Simulation summary

Crystal & Symmetry & System & Theory & Remark & Result \\
\hline
WP$_4$ & C2/c & $\mathrm{Te_{P}}$ (next to 2 P and 2 W), 1/24 substitution & GGA-PBEsol & - & density of states within about 0.4 eV of the Fermi energy 0.235 states/eV per atom \\
TiMo$_3$C$_2$N$_2$ & P-6m2 & $\mathrm{V_{Mo}}^{×}$ (next to 6 N), supercell of 32 atoms & r²SCAN & - & density of states within about 0.4 eV of the Fermi energy 0.621 states/eV per atom \\
ZrNbMo & Imma & $\mathrm{W_{Mo}}$, 12.5% W doping & GGA-PBEsol & - & density of states within about 0.4 eV of the Fermi energy 1.046 states/eV per atom \\
Mg2Pt3Si & R-3m & neutral Mg vacancy, 24-atom cell & LDA & - & density of states within about 0.4 eV of the Fermi energy 0.277 states/eV per atom \\
Ca$_3$Cu$_2$Al$_7$ & C2/m & - & SG4 & - & density of states within about 0.4 eV of the Fermi energy 0.386 states/eV per atom \\
SnPtSSe$_3$ & P3m1 & $\mathrm{V_{Sn}}^{×}$, supercell of 24 atoms & optB88-vdW & - & density of states within about 0.4 eV of the Fermi energy 0.523 states/eV per atom \\
V$_3$WAl$_2$C$_2$ & P3m1 & - & r²SCAN & - & density of states within about 0.4 eV of the Fermi energy 0.551 states/eV per atom \\
Co2AlSi2 & P-3m1 & Zr substituting for Al, 1 in 9 & SCAN+rVV10 & - & density of states within about 0.4 eV of the Fermi energy 0.301 states/eV per atom \\
CuMnTe$_2$ & P-4m2 & $\mathrm{Cd_{Mn}}$, 25% Cd doping & GGA-PBEsol & - & density of states within about 0.4 eV of the Fermi energy 0.478 states/eV per atom; spin polarisation in the vicinity of the Fermi level 49.92 %; maximum local spin moment 3.978 μ_B \\
PtTa$_2$S$_2$Se$_4$ & - & $\mathrm{P_{Se}}$ (3-fold site) in a sheet, 25% P doping & SOGGA & - & density of states within about 0.4 eV of the Fermi energy 0.361 states/eV per atom \\
TaGeTe$_4$ & - & $\mathrm{Bi_{Ge}}$ in a sheet, 1/6 substitution & HISS & doubtful: the cells may differ in a second way, such as a distortion that only some of them made, so their differences needn't come from the stated change & density of states within about 0.4 eV of the Fermi energy 0.176 states/eV per atom \\
MnFe$_2$Ni & P3m1 & $\mathrm{V_{Mn}}^{×}$, supercell of 36 atoms & r²SCAN & doubtful: the cells may differ in a second way, such as a distortion that only some of them made, so their differences needn't come from the stated change & density of states within about 0.4 eV of the Fermi energy 0.898 states/eV per atom; spin polarisation in the vicinity of the Fermi level -64.86 % \\
AlNbCN & P3m1 & Mo substituting for Nb (next to 1 C and 4 N), 1 in 12 & GGA-PBEsol & - & density of states within about 0.4 eV of the Fermi energy 0.180 states/eV per atom \\
Y$_2$ScInN & P4/mmm & - & r²SCAN+rVV10 & - & density of states within about 0.4 eV of the Fermi energy 0.476 states/eV per atom \\
ScIn2S4 & Imma & Ga substituting for In (4-fold site), 1 in 8 & AM05 & - & density of states within about 0.4 eV of the Fermi energy 0.364 states/eV per atom \\
Sc$_3$Cu$_2$Ga$_9$ & Immm & $\mathrm{Cu_{i}}^{×}$, supercell of 42 atoms & r²SCAN & - & density of states within about 0.4 eV of the Fermi energy 0.309 states/eV per atom \\
Sr2TaNb4O9 & P4/mmm & N substituting for O (next to 2 Ta), 1 in 18 & r²SCAN+D3(BJ) & - & density of states within about 0.4 eV of the Fermi energy 0.164 states/eV per atom \\
Cs$_2$AgPbCl$_6$ & I4/m & $\mathrm{S_{Cl}}$ (site 1 of 2), 1/18 substitution & vdW-DF-cx & - & density of states within about 0.4 eV of the Fermi energy 0.291 states/eV per atom \\
Ta$_5$WSn$_2$ & P-4m2 & - & GGA-PBEsol & - & density of states within about 0.4 eV of the Fermi energy 0.873 states/eV per atom; enthalpy of mixing ΔH$_{mix}$ from the Pm-3n end members W$_3$Sn and Ta$_3$Sn -38.70 meV/atom \\
Ba$_5$Sr$_4$ & I4/mmm & $\mathrm{Sr_{Ba}}^{×}$ (next to 4 Ba and 4 Sr), supercell of 27 atoms & r²SCAN & - & density of states within about 0.4 eV of the Fermi energy 1.421 states/eV per atom \\
IrSn & P-3m1 & Na substituting for Sn, 1 in 18 & BEEF-vdW & - & density of states within about 0.4 eV of the Fermi energy 0.435 states/eV per atom \\
Ca$_3$Pt$_4$Si$_2$ & C2/m & $\mathrm{As_{Si}}$, 1/6 substitution & HSE12s & - & density of states within about 0.4 eV of the Fermi energy 0.373 states/eV per atom \\
B2 RuAl & Pm-3m & As substituting for Ru, 12.5% As & LDA (VWN) & doubtful & density of states within about 0.4 eV of the Fermi energy 0.570 states/eV per atom \\
Ta$_4$AlGe & I422 & $\mathrm{As_{Ge}}$, 1/4 substitution & BEEF-vdW & - & density of states within about 0.4 eV of the Fermi energy 0.631 states/eV per atom \\
V2GaC & P63/mmc & Se substituting for C, 1 in 8 & r²SCAN+SOC & - & density of states within about 0.4 eV of the Fermi energy 0.644 states/eV per atom \\
Hf$_3$Ti$_4$N$_7$ & R-3m & $\mathrm{C_{N}}$ (site 1 of 4), 14.3% C doping & r²SCAN & - & density of states within about 0.4 eV of the Fermi energy 0.340 states/eV per atom \\
Y$_4$BSe$_3$ & Cmmm & - & HSEsol & - & density of states within about 0.4 eV of the Fermi energy 0.224 states/eV per atom; G$_{VRH}$ 59.00 GPa; Young's modulus E in the Hill approximation 144.0 GPa; ν$_{VRH}$ 0.220; v$_L$ (polycrystal) 5.406 km s⁻¹; transverse sound velocity v$_t$ of the polycrystalline aggregate 3.239 km s⁻¹ \\
TaMn$_3$Ni$_{12}$ & P4/mmm & $\mathrm{Fe_{Ni}}$ (site 3 of 5), 4.17% Fe doping & GGA-PBEsol & - & density of states within about 0.4 eV of the Fermi energy 0.933 states/eV per atom; spin polarisation in the vicinity of the Fermi level 15.52 %; total magnetization of the cell 28.29 μ_B; maximum local spin moment 3.252 μ_B \\
Y$_3$ZnAl$_2$ & P4/mmm & $\mathrm{Si_{Al}}$, 1/8 substitution & r²SCAN & - & density of states within about 0.4 eV of the Fermi energy 0.491 states/eV per atom \\
InAlPSb & P3m1 & neutral P-on-Sb antisite, 36-atom cell & LAK & - & density of states within about 0.4 eV of the Fermi energy 0.033 states/eV per atom \\
cubic Laves phase YbRh$_2$ & - & $\mathrm{V_{Rh}}^{×}$, supercell of 24 atoms & GGA-PBEsol & doubtful & density of states within about 0.4 eV of the Fermi energy 4.747 states/eV per atom; total magnetization of the cell 2.332 μ_B \\
Ca2Ni4AlSi3 & P-4m2 & - & GGA-PBEsol & - & density of states within about 0.4 eV of the Fermi energy 0.625 states/eV per atom \\